Calculated properties

Zr2PtS4Se2 in P3m1 | rVV10 | formation energy -1.20 eV/atom
Ca4TeSBr2 in P2/m | r2SCAN meta-GGA | formation energy -1.85 eV/atom
BiIn2LaTe6 in Cm | r2SCAN+rVV10 (remark: doubtful: it includes the strain energy of another functional's geometry) | formation energy -0.65 eV/atom
AlMo₄TiC₂ in P6̄m2 | optB86b-vdW (remark: doubtful: it includes the strain energy of another functional's geometry) | formation energy -0.16 eV/atom
RuCo₃Y₂P₄ in C222 | HSE06 hybrid DFT | formation energy -1.05 eV/atom
Ni₂TaSi₂ in I4/mmm | BLYP | formation energy -0.30 eV/atom
BeSnGe2P4 in I-4 | MS0 | formation energy 0.05 eV/atom
Au₂TlRbI₄ in I222 | r2SCAN+D3(BJ) | formation energy -0.81 eV/atom